Task: estimate the RPBE result for MnFe3 (C2/m) (+3% uniaxial strain along [001]).
Answer: near-Fermi-level density of states (DOS, window half-width ≈ 0.4 eV) 1.122 states/eV per atom and maximum local spin moment 2.140 μ_B

Task: estimate the AM05 result for Ta4Co7Cu (C2/m).
Answer: near-Fermi-level density of states (DOS, window half-width ≈ 0.4 eV) 1.335 states/eV per atom

Q: What does r2SCAN give for Si2CGe (P3m1, no. 156) (+3% biaxial strain in the (0001) plane)?
A: The near-Fermi-level density of states (DOS, window half-width ≈ 0.4 eV) is 0.129 states/eV per atom.

Q: What does PBE+D3(BJ) give for ReSSe (P3m1, no. 156)?
A: The near-Fermi-level density of states (DOS, window half-width ≈ 0.4 eV) is 0.720 states/eV per atom.

Task: estimate the r2SCAN result for RhIrO4 (Pmn21) (+2.25% uniaxial strain along [100]).
Answer: near-Fermi-level density of states (DOS, window half-width ≈ 0.4 eV) 0.499 states/eV per atom

Q: What does r2SCAN give for cobalt nickel silicide (Co3Ni2Si10) (C2/m, no. 12)?
A: The near-Fermi-level density of states (DOS, window half-width ≈ 0.4 eV) is 0.205 states/eV per atom.

Task: estimate the PBEsol result for Hf2ZrNbO8 (Pmm2) (+2% uniaxial strain along [100], other dimensions held) (remark: doubtful).
Answer: near-Fermi-level density of states (DOS, window half-width ≈ 0.4 eV) 0.253 states/eV per atom

Q: What does r2SCAN give for Zr8Mo4CN3 (P-3m1, no. 164)?
A: The near-Fermi-level density of states (DOS, window half-width ≈ 0.4 eV) is 0.899 states/eV per atom.

Q: What does PBE give for CdZnSn2Sb4 (Aem2)?
A: The near-Fermi-level density of states (DOS, window half-width ≈ 0.4 eV) is 0.141 states/eV per atom and the energy relative to the I-4 ordering is 16.93 meV atom⁻¹.

Task: estimate the PBEsol result for FeNbO4 (Cmmm) (spins ferromagnetic).
Answer: near-Fermi-level density of states (DOS, window half-width ≈ 0.4 eV) 0.335 states/eV per atom, electron spin polarization in an energy window around EF -18.61 % and maximum local spin moment 3.888 μ_B

Task: estimate the LDA result for a sheet of sodium fluoride (NaF2).
Answer: near-Fermi-level density of states (DOS, window half-width ≈ 0.4 eV) 0.210 states/eV per atom

Q: What does r2SCAN give for VAsBr (Cmmm) (at 4 GPa)?
A: The near-Fermi-level density of states (DOS, window half-width ≈ 0.4 eV) is 0.487 states/eV per atom, the electron spin polarization in an energy window around EF is 10.34 % and the maximum local spin moment is 1.858 μ_B.